{"compound": "SnLi2F6", "space_group": "P-31m, No. 162", "method": "r2SCAN+rVV10", "total magnetic moment per atom [Bohr magnetons per atom]": 0.0}
{"compound": "SrBaGe2O6", "space_group": "C2/c, No. 15", "method": "r2SCAN", "total magnetic moment per atom [Bohr magnetons per atom]": 0.0}
{"compound": "PdMn2H", "space_group": "I-4m2, No. 119", "method": "r2SCAN", "remark": "the magnetic order is undecided", "total magnetic moment per atom [Bohr magnetons per atom]": 2.0}
{"compound": "BaPd2Bi2", "space_group": "P4/nmm", "method": "r2SCAN", "total magnetic moment per atom [Bohr magnetons per atom]": 0.0}